Simulation summary

At the r2SCAN+rVV10 level, Mg4Ta2Ni3Pd3 (space group P4/mmm) (on the lattice of Mg4Ta2Pd3Pt3) shows a density of states within about 0.4 eV of the Fermi level of 0.565 states/eV per atom.

According to PBEsol+SOC, YB2 (space group P6/mmm) (on the lattice of NpB2) has a density of states within about 0.4 eV of the Fermi level of 0.491 states/eV per atom.

According to HSE06, monoclinic Zr6CN4O (space group C2) (+1.5% biaxial strain in the (001) plane) has a density of states within about 0.4 eV of the Fermi level of 0.243 states/eV per atom, an energy relative to the unstrained cell of 8.003 meV/atom and a mean in-plane stress, positive in tension of 6.924 GPa.

At the r2SCAN+rVV10 level, orthorhombic TiMo3Se6Te2 (space group Imm2) (at 2 GPa) shows a density of states within about 0.4 eV of the Fermi level of 0.404 states/eV per atom.

According to LDA, tetragonal Sc2AuIn8 (space group P4/mmm) has a density of states within about 0.4 eV of the Fermi level of 0.461 states/eV per atom.

According to mBEEF, tetragonal Ca2NiO4 (space group I4/mmm) (no spin) has a density of states within about 0.4 eV of the Fermi level of 0.621 states/eV per atom.

According to HSE06, monoclinic Hf5TiRh8In2 (space group P2/m) (+2.4% biaxial strain in the (100) plane, other dimensions held) has a density of states within about 0.4 eV of the Fermi level of 0.473 states/eV per atom.

According to HISS+SOC, tetragonal Hf4CoGa (space group P4/mcc) has a density of states within about 0.4 eV of the Fermi level of 0.816 states/eV per atom.

At the v2-sregTM level, orthorhombic ScGeTe4 (space group Cmc21) (at 1.5 GPa) shows a density of states within about 0.4 eV of the Fermi level of 0.403 states/eV per atom.

According to LDA, Pt5Al3 (space group Pbam) has a density of states within about 0.4 eV of the Fermi level of 0.290 states/eV per atom.

According to HSE06, SrCaMn8As4 (space group P2/m) (remark: doubtful: the result may owe much to the strain of another method's geometry) has a density of states within about 0.4 eV of the Fermi level of 0.306 states/eV per atom, a spin polarisation near the Fermi level of -50.85 % and a largest spin moment on one atom of 4.103 μB.

At the PBEsol level, InSnBi (space group P-43m) (on the lattice of AuSnBi) (remark: doubtful) shows a density of states within about 0.4 eV of the Fermi level of 0.496 states/eV per atom.

According to SCAN, tetragonal Bi8O8Te3S (space group P4/mmm) has a density of states within about 0.4 eV of the Fermi level of 0.035 states/eV per atom.

At the SCAN+rVV10 level, cubic AuZnAs (space group F-43m) shows a density of states within about 0.4 eV of the Fermi level of 0.290 states/eV per atom.

According to vdW-DF-C09, Mg4Ta2Pd3Pt3 (space group P4/mmm) has a density of states within about 0.4 eV of the Fermi level of 0.447 states/eV per atom.

At the r²SCAN level, trigonal Sr3Ag2Zn2P4 (space group P-3m1) (-1.2% biaxial strain in the (10-10) plane) shows a density of states within about 0.4 eV of the Fermi level of 0.061 states/eV per atom, an energy relative to the unstrained cell of 2.770 meV/atom and a mean in-plane stress, positive in tension of -1.600 GPa.

At the r²SCAN level, Ti4Ir2Si3Ge (space group Cm) shows a density of states within about 0.4 eV of the Fermi level of 0.486 states/eV per atom and an energy relative to the Amm2 order of -0.396 meV/atom.

At the TASK level, Y2Mo2O7 pyrochlore shows a density of states within about 0.4 eV of the Fermi level of 0.205 states/eV per atom, a spin polarisation near the Fermi level of 100 % and a largest spin moment on one atom of 1.886 μB.

At the PBEsol level, tetragonal Hf4CoNi3Ge4 (space group I-42m) (+2% biaxial strain in the (001) plane) shows a density of states within about 0.4 eV of the Fermi level of 0.665 states/eV per atom, an energy relative to the unstrained cell of 9.487 meV/atom and a mean in-plane stress, positive in tension of 4.910 GPa.

At the r²SCAN level, Sn5Hg2Se3Te4 (space group Imm2) shows a density of states within about 0.4 eV of the Fermi level of 0.332 states/eV per atom.

According to BLYP, tetragonal Ca2LuAu7P3 (space group I-4m2) has a density of states within about 0.4 eV of the Fermi level of 0.380 states/eV per atom.

At the optPBE-vdW level, Hf3ZrPd4Ge4 (space group Cm) (+1% uniaxial strain along [100]) shows a density of states within about 0.4 eV of the Fermi level of 0.266 states/eV per atom.

According to vdW-DF2, triclinic Cd2Sn2HgTe5 (space group P-1) has a density of states within about 0.4 eV of the Fermi level of 0.287 states/eV per atom.

According to optB88-vdW, orthorhombic Nb2WMoSe8 (space group Pmm2) has a density of states within about 0.4 eV of the Fermi level of 0.437 states/eV per atom.

At the SOGGA11 level, orthorhombic Hf2TiCrN4 (space group Imma) (Imma order with 62% unlike pairs) shows a density of states within about 0.4 eV of the Fermi level of 0.447 states/eV per atom, a spin polarisation near the Fermi level of -14.46 % and a largest spin moment on one atom of 1.301 μB.

At the SOGGA level, triclinic C10H12Cl2AgN4O2 (space group P-1) (at 6 GPa) (remark: doubtful: the average over energy may be far from the value at the Fermi level itself, and can even change the other way) shows a density of states within about 0.4 eV of the Fermi level of 0.086 states/eV per atom.

According to MS-B86bl, Mg3HfRh8 (space group P3m1) has a density of states within about 0.4 eV of the Fermi level of 0.691 states/eV per atom.

According to AM05, hexagonal Ta2IrAl3 (space group P63/mmc) (at 8 GPa) has a density of states within about 0.4 eV of the Fermi level of 0.505 states/eV per atom.

According to r²SCAN, orthorhombic La3Rh4Ge4 (space group Immm) (-1.5% biaxial strain in the (001) plane) has a density of states within about 0.4 eV of the Fermi level of 0.495 states/eV per atom, an energy relative to the unstrained cell of 5.125 meV/atom and a mean in-plane stress, positive in tension of -2.663 GPa.

According to r²SCAN, tetragonal Mn2IrCo2PdAl2 (space group P-4m2) has a density of states within about 0.4 eV of the Fermi level of 0.362 states/eV per atom, a spin polarisation near the Fermi level of 38.49 % and a largest spin moment on one atom of 3.459 μB.

At the PBEsol level, orthorhombic La4SbSe2S (space group Fmmm) shows a density of states within about 0.4 eV of the Fermi level of 0.535 states/eV per atom.

At the r²SCAN level, tetragonal FePd5Sb (space group P4/mmm) (-2.25% uniaxial strain along [110], other dimensions held) shows a density of states within about 0.4 eV of the Fermi level of 0.376 states/eV per atom and a largest spin moment on one atom of 3.551 μB.